We ran r²SCAN-D4//ωB97X-D3(BJ) on the gas-phase dissociative electron attachment e⁻ + PhSH → Ph + SH⁻ (parent molecule: benzenethiol) (remark: not checked against measurements) and found that its thermochemical threshold energy at 0 K is 1.32 eV.
We ran B2GP-PLYP-D3(BJ)//ωB97X-D3(BJ) on the BBr⁺ + H + 2e⁻ channel in electron ionization of gaseous BHBr (remark: not checked against measurements) and found that its thermochemical threshold energy at 0 K is 12.32 eV.